Task: estimate the PBEsol result for SrF$_2$ (strontium fluoride) [Fm$\bar{3}$m] (fluorite-type structure, in tension along [110], other stresses relaxed) (remark: past the first instability in r2SCAN).
Answer: true tensile stress (at 15% tensile strain) 9.36 GPa, true tensile stress (at 17.5% tensile strain) 10.0 GPa, true tensile stress (at 20% tensile strain) 10.5 GPa, true tensile stress (at 22.5% tensile strain) 10.7 GPa, true tensile stress (at 25% tensile strain) 10.8 GPa and true tensile stress (at 27.5% tensile strain) 10.7 GPa

Q: What does PBEsol give for ZnS (zinc sulphide) [F$\bar{4}$3m] (in tension along [100], other stresses relaxed)?
A: The true tensile stress (at 1% tensile strain) is 0.59 GPa, the true tensile stress (at 2.5% tensile strain) is 1.54 GPa, the true tensile stress (at 5% tensile strain) is 3.24 GPa, the true tensile stress (at 7.5% tensile strain) is 5.07 GPa, the true tensile stress (at 10% tensile strain) is 7.00 GPa and the true tensile stress (at 12.5% tensile strain) is 9.03 GPa.